Crystal  Symmetry  Functional  Result
Ni3IrZn4 intermetallic  P4/mmm, no. 123  DFT-r2SCAN  ρ_calc 10.82 g/cm3; formation energy with respect to competing phases 14 meV per atom; cohesive energy Ec 3.61 eV atom⁻¹; electronic density of states at the Fermi level N(EF) 0.41 per eV per atom
AgHg2GaS4  I-42m  r2SCAN+rVV10  ρ_calc 6.29 g/cm3; formation energy with respect to competing phases 24 meV per atom; cohesive energy Ec 2.91 eV atom⁻¹